First-principles data

We ran PBEsol on C at the Σ5 (001) twist grain boundary in fcc Cu (area per solute atom of 0.64 nm²) (remark: the same calculation in r2SCAN missed its lab check) and found that its segregation energy at the most stable site, relative to an interstitial site in bulk Cu (negative = favorable segregation) is -0.91 eV.